First-principles data

We ran PW6B95-D3(BJ)//ωB97X-D3(BJ) on the reactant complex of the gas-phase oxidative addition Co(CO)3 + SiH2Cl2 → Co(SiH2Cl)Cl(CO)3 (doublet) (remark: not checked against measurements) and found that its H(298 K) − ΣH(free reactants, 298 K) is -48.6 kJ/mol.
When an intermediate of the gas-phase ligand exchange Pt(MeCp)(CH3)3 + AlH3 → PtH(MeCp)(CH3)2 + AlH2(CH3) (singlet, with both the old and the new bonds) is calculated with r2SCAN-D4//ωB97X-D3(BJ) (remark: not checked against measurements), the H(298 K) − ΣH(free reactants, 298 K) is -53.9 kJ/mol.
We ran PBE0-D3(BJ)//ωB97X-D3(BJ) (ωB97X-V for some structures) on an intermediate species in the vapor-phase oxidative addition Ni(CO)3 + H2 → NiH2(CO)3 (singlet, with both the old and the new bonds) (remark: not checked against measurements) and found that its H(298 K) − ΣH(free reactants, 298 K) is -21.5 kJ/mol.
We ran PBE0-D3(BJ)//ωB97X-D3(BJ) on a reaction intermediate (MoO2Cl2 + HCHO → Mo(HCOO)(OH)Cl2, addition, gas phase) (singlet, whose only reacting bonds are the old H-C and the new C-O) (remark: not checked against measurements) and found that its H(298 K) − ΣH(free reactants, 298 K) is -8.5 kJ/mol.
When an intermediate species formed as Rh(CH2CHCH2)(CO)2 and HI undergo gas-phase protonolysis to RhI(CO)2 and CH3CHCH2 (singlet, whose only reacting bonds are the old Rh-C and the new Rh-I) is calculated with r2SCAN-D4//ωB97X-D3(BJ) (remark: not checked against measurements), the H(298 K) − ΣH(free reactants, 298 K) is -35.3 kJ/mol.
We ran r2SCAN-D4//ωB97X-D3(BJ) on the pre-reaction complex of the gas-phase ligand exchange HfI4 + SiH3N(CH3)2 → Hf(N(CH3)2)I3 + SiH3I (singlet) (remark: not checked against measurements) and found that its H(298 K) − ΣH(free reactants, 298 K) is -40.4 kJ/mol.
We ran r2SCAN-D4//ωB97X-D3(BJ) on the prereaction complex for gas-phase formation of RhH(NH2)Cl(PF3)2 from RhCl(PF3)2 and NH3 by oxidative addition (OA) (singlet) (remark: not checked against measurements) and found that its H(298 K) − ΣH(free reactants, 298 K) is -149.2 kJ/mol.
When an intermediate in the gas-phase exchange of ligands between NbBr5 and Al(CH3)2Cl to give NbBr4Cl and Al(CH3)2Br (singlet, with both the old and the new bonds) is calculated with PW6B95-D3(BJ)//ωB97X-D3(BJ) (remark: not checked against measurements), the H(298 K) − ΣH(free reactants, 298 K) is -94.5 kJ/mol.